First-principles data

Ir-Pb compound IrPb4 (P4/nbm) by PET-MAD-S 1.6 (machine-learned potential) => volume 27.0 Å³ per atom
marcasite-type OsTe2 (010) surface, 12.8 Å film by LDA => work function 4.94 eV
Pt4Ti4GeSi3 (I-42m), neutral antisite Ti on the Pt sublattice, 24-atom cell by PBEsol (remark: doubtful: the moment doesn't fit the electron count, so bands are partly filled on this k-mesh) => net spin moment of the cell 3.736 μB, largest spin moment on one atom 1.068 μB
zirconium lead oxide ZrPbO4 (I41/a), (110)-oriented surface, 3.7 Å film by PBEsol => electron affinity 5.62 eV